Simulation summary

| formula | space group | theory | remark | heat of formation [eV per atom] |
|---|---|---|---|---|
| BaPd2Au4 | I4/mmm | PET-MAD-S 1.6 (machine-learned potential) | - | -0.39 |
| SrCu | R-3m | hybrid DFT (HSE06) | doubtful: it includes the strain energy of another functional's geometry | -0.08 |
| CoCu₃ | P6̄m2, No. 187 | r²SCAN-L | doubtful: it includes the strain energy of another functional's geometry | 0.09 |
| LiSb₃O₄Cl₂ | Amm2, No. 38 | hybrid DFT (HSE06) | - | -1.35 |
| ScV₂ | I4/mmm, No. 139 | MS-PBEl | doubtful: it includes the strain energy of another functional's geometry | 0.14 |
| TaWN₂ | Pc, No. 7 | hybrid DFT (HSE06) | - | -0.66 |
| Mg₄In₄Sn | I4/mmm, No. 139 | hybrid DFT (HSE06) | doubtful: it includes the strain energy of another functional's geometry | -0.07 |
| Hf2VS4Te2 | C2/m | rVV10 | - | -1.10 |
| RbZnP | P6₃/mmc, No. 194 | optPBE-vdW | doubtful: it includes the strain energy of another functional's geometry | -0.50 |
| Zr₃AuC | Cmcm, No. 63 | AM05 | doubtful: it includes the strain energy of another functional's geometry | -0.70 |
| ZrSnS₄ | P2₁, No. 4 | PET-OMAD-S (machine-learned potential) | - | -0.89 |
| CuAg₃Hg₂Sn₂Te₈ | C2, No. 5 | PET-MAD-S 1.6 (machine-learned potential) | - | -0.19 |
| ScZr₂Al | P4/mmm, No. 123 | r²SCAN+SOC | - | -0.29 |
| Ti₆VMoC₆N₂ | Pm, No. 6 | GAM | doubtful: it includes the strain energy of another functional's geometry | -0.34 |
| Sn₅CdTe₆ | C2/m, No. 12 | PET-MAD-S 1.6 (machine-learned potential) | - | -0.31 |
| Y₄ScAlO₉ | P2₁/c, No. 14 | DFT (r2SCAN) | - | -3.71 |
| LaIrRhO6 | P312 | DFT-PBEsol | not the ground state | -1.52 |
| Sr₂Pd₅AuGa₂ | P4mm, No. 99 | MACE-MPA-0 (machine-learned potential) | - | -0.62 |
| Na₃HClF | C2/m, No. 12 | DFT-PBEsol | - | -1.52 |
| NbVMoSi2 | Cmmm | PET-MAD-S 1.6 (machine-learned potential) | - | -0.53 |
| RaFAt | P4/nmm, No. 129 | DFT-PBEsol | - | -2.81 |
| HfTa₂Se₆ | C2/m, No. 12 | optB88-vdW | doubtful: it includes the strain energy of another functional's geometry | -1.01 |
| BaRh₂GeP | I4mm, No. 107 | DFT (LDA) | doubtful: it includes the strain energy of another functional's geometry | -0.92 |
| SrRhZnIn | R3m | PET-OMAD-S (machine-learned potential) | - | -0.34 |
| Al₂Ga₂N₃P | Pm, No. 6 | SevenNet-l3i5 (machine-learned potential) | - | -0.63 |
| AgCrO₃F | C2/m, No. 12 | r²SCAN+rVV10 | - | -1.57 |
| Hf5TaFe4 | P4/mmm | MACE-MPA-0 (machine-learned potential) | - | -0.21 |
| Na₂Li₂Ta₃NbTe₈ | Cm, No. 8 | PET-MAD-S 1.6 (machine-learned potential) | - | -0.70 |
| GaAl3As2PBi | Cm | DFT (r2SCAN) | - | -0.39 |
| 6H-BaFeO₃ | P6₃/mmc, No. 194 | optB88-vdW | doubtful: it includes the strain energy of another functional's geometry | -2.31 |
| BaGaSnSb₃ | P2₁/m, No. 11 | PET-OMat-S (machine-learned potential) | - | -0.33 |
| Gd₃Ag₃Si₂Ge | P6̄2m, No. 189 | DFT-PBEsol | - | -0.67 |